Simulation summary

bare (101) surface of anatase TiO2, F atom (bonded to Mo; F-Mo 1.83 Å; one of 2 alike) of intact adsorbed MoF6, coverage = 0.86/nm2
functional: r²SCAN+rVV10
remark: at best metastable, as a reacted form is lower
height above the adsorbate-free surface's top heavy atom: 1.8 Å

amorphous SiO2 with a surface OH density of 4.1 nm⁻², band of the O-H stretch of hydrogen-bonded OH bonded to Si (the higher in wavenumber of 2 such; one mode per cell) at the reacting site before the step O-H* + O-Hf(OH)3* → (O)2Hf(OH)2* + H2O (earlier: HfCl4 binds at O-H and loses Cl as HCl, then H2O replaces the grafted group's Cl with OH, releasing HCl (three times)), supercell cross-section 1.5 nm²
functional: rev-vdW-DF2
remark: not checked against measurements; one small patch, and a learned potential made the glass
infrared intensity (per cell, field normal to the surface): 34 km/mol

AlN(10-10) slab with a single H adsorbed on every top-layer N and a single NH2 on every top-layer Al, band of the wag of NH2 bonded to Hf (mixed with the rock of NH2 bonded to Hf; one mode per cell) at the reacting site before the step N-H* + N-Hf(NH2)3* → (N)2Hf(NH2)2* + NH3 (earlier: HfCl4 binds at N-H and loses Cl as HCl, then NH3 replaces the grafted group's Cl with NH2, releasing HCl (three times)), supercell cross-section 0.9 nm²
functional: r²SCAN+rVV10
remark: less sure, as it couples to atoms that were held
harmonic wavenumber: 401 cm-1

the reaction Al(CH3CH(CH2)CH3)2(EtCp)* → Al(CH3CH(CH2)CH3)(EtCp)* + CH3CH(CH2)CH3* on Al-terminated NiAl(100)
functional: r²SCAN+rVV10//rev-vdW-DF2
remark: the same calculation in rev-vdW-DF2 missed its lab check; a bond is so stretched that an adsorbate may be little more than its pieces; an adsorbate's ring lies on the surface, and has nearly left its metal; no saddle was found on the path
energy of the proposed path's top above the adsorbed reactant: 0.06 eV